Simulation summary

At the RPBE+D3 level, tetragonal GaBP2 (P-4m2) (on the lattice of AlBP2) (remark: doubtful) shows a static k value of 11.7. At the DFT-r2SCAN level, monoclinic Cd2SeTe (Cm) (+2% biaxial strain in the (001) plane) shows a m_h* (harmonic average over directions) of 0.258 mₑ, a strain energy of 5.993 meV/atom and a mean in-plane normal stress in the tension-positive convention of 1.472 GPa. At the DFT-PBE level, Y2InN3 (Immm) shows a theoretical lowest direct bandgap of 1.531 eV. At the TPSS level, a 2D sheet of BiSbS3 shows a theoretical lowest direct bandgap of 1.667 eV.